Calculated properties

Q: What does LAK + Boltzmann transport with a constant mean free path give for perovskite-type ScRh3B (structure optimized with r2SCAN) (remark: not checked against measurements)?
A: The transverse orbital magnetoresistance Δρ/ρ (averaged over three axes, with field times mean free path at 100 T nm) is 0.92 %, the transverse orbital magnetoresistance Δρ/ρ (averaged over three axes, with field times mean free path at 1000 T nm) is 25 %, the longitudinal orbital magnetoresistance Δρ/ρ (averaged over three axes, with field times mean free path at 100 T nm) is 0.78 % and the longitudinal orbital magnetoresistance Δρ/ρ (averaged over three axes, with field times mean free path at 1000 T nm) is 20 %.

Q: What does r²SCAN+rVV10 give for wurtzite-type GaN with magnesium substituted on 16.7% and silicon on 16.7% of the cation sites (cell and ions relaxed to zero stress, single Ga32Mg8Si8N48 SQS cell) (remark: not checked against measurements)?
A: The lattice constant a is 3.165 Å and the lattice constant c is 5.124 Å.

Q: What does r²SCAN+rVV10 give for an unsaturated bond on a Ga atom bonded to three N atoms, close to the interface of Si3N4 on the polar faces of GaN (0.6 Å into the GaN from interface 1, the Ga face, (0001), of GaN against Si3N4, total charge 0, reaction: Ga-H + H′2 → Ga-H′ + HH′) (remark: one path at one site in one model; not checked against measurements)?
A: The energy of the initial state relative to the neutral passivated site alone and H2 in the gas is 0.70 eV, the energy of the transition state relative to the neutral passivated site alone and H2 in the gas is 1.88 eV and the energy of the final state relative to the neutral passivated site alone and H2 in the gas is 0.70 eV.

Q: What does r²SCAN+rVV10//rev-vdW-DF2 give for the reaction Ti(NH2)(Cp)* → Ti(Cp)* + NH2* on N/Ti-terminated TiN(100) (remark: the same calculation in rev-vdW-DF2 missed its lab check)?
A: The activation barrier from the adsorbed reactant is 1.76 eV.

Task: estimate the BEEF-vdW on rev-vdW-DF2 geometries result for an ordered monolayer of the phosphonic acid C4H11O3P (R-PO(OH)2 → RPO3H* + H*, R = butyl, H* on a surface anion) on clean monoclinic ZrO2(-111) (4.51 molecules per square nanometre, with 2 in the computational cell) (remark: not checked against measurements; a proton has passed between the heads, so the equation gives their average form).
Answer: reaction energy per molecule (from the uncoated surface and the gas, negative if favourable) -2.19 eV

Q: What does r²SCAN+rVV10//rev-vdW-DF2 give for a layer of surface-bound SiH on (010)-oriented NiSi with nickel–silicon termination (unit cell with b < a < c) (A = 1.16 nm²) (remark: not checked against measurements)?
A: The mean formation energy per adsorbate (0.9 per nm², against SiH4(g) and H2(g)) is -0.91 eV, the mean formation energy per adsorbate (6.9 per nm², against SiH4(g) and H2(g)) is -1.00 eV and the mean formation energy per adsorbate (13.9 per nm², against SiH4(g) and H2(g)) is -0.49 eV.

Task: estimate the RPBE on r²SCAN+rVV10 geometries result for a shorted capacitor of tetragonal (P4mm) PbTiO3 (001) between Pt(001) electrodes (17 cation planes thick, ending in PbO, fcc Pt strained to fit the film, abrupt single-domain model, with Ca in place of all the outermost cations at its top interface, polarized away from the top interface) (remark: the same calculation in HSE06 missed its lab check).
Answer: electron barrier (interface that the polarization points away from) 1.32 eV, electron barrier (interface that the polarization points toward) 0.85 eV, hole barrier (interface that the polarization points away from) 0.43 eV and hole barrier (interface that the polarization points toward) 0.90 eV

Task: estimate the RPBE//rev-vdW-DF2 result for CHC* → CH* + C* on Ru(10-15) (remark: not checked against measurements).
Answer: reaction energy (each species adsorbed separately) 0.22 eV

Task: estimate the ωB97M-V//ωB97X-D3(BJ) result for the gas-phase ion-pair formation e⁻ + Al(NH2)2 → Al(NH2)⁺ + NH2⁻ + e⁻ (remark: not checked against measurements).
Answer: thermochemical threshold energy at 0 K 10.28 eV

Q: What does RPBE on r²SCAN+rVV10 geometries give for one K atom on free-standing graphene with a divacancy whose 4 rim atoms are replaced by O (remark: the same calculation in r2SCAN+rVV10 missed its lab check)?
A: The binding energy (at its deepest site, against the free atom, positive if bound) is 1.22 eV, the energy relative to the free atom (at the transition state for passing through) is 2.21 eV, the energy relative to an adatom on the pristine sheet (at its deepest site) is -0.34 eV and the energy relative to an adatom on the pristine sheet (at the transition state for passing through) is 3.09 eV.

Q: What does RPBE-D3//r²SCAN+rVV10 give for B(OEt)3 adsorbed on α-cristobalite SiO2(101) with 4.9 single silanols per nm² (coverage 0.61 per nm², intact) (remark: the same calculation in r2SCAN+rVV10 missed its lab check)?
A: The adsorption energy (negative if bound) is -0.88 eV.

Q: What does ωB97X-D3(BJ) give for gaseous W(tBu)Cl5 (name: (tert-butyl)pentachlorotungsten)?
A: The Hirshfeld charge on the W atom is 0.55 e, the Hirshfeld charge on the tert-butyl ligand is -0.01 e, the least positive Hirshfeld charge on one Cl atom is -0.16 e and the most positive Hirshfeld charge on one Cl atom is -0.06 e.